## As$_{2}$CaGa$_{2}$O$_{7}$ [R32]
r²SCAN results
highest polar LO phonon frequency: 979 1/cm

## Gd$_{7}$LuO$_{12}$ [I2$_{1}$2$_{1}$2$_{1}$]
r²SCAN and HSE06 results
highest polar LO phonon frequency: 600 1/cm

## FeGaLa$_{2}$O$_{6}$ [P2$_{1}$/c]
r²SCAN+U and HSE06 results
highest polar LO phonon frequency: 655 1/cm

## Al$_{2}$Cs$_{3}$F$_{9}$ [P6$_{3}$/mmc]
r²SCAN results
highest polar LO phonon frequency: 720 1/cm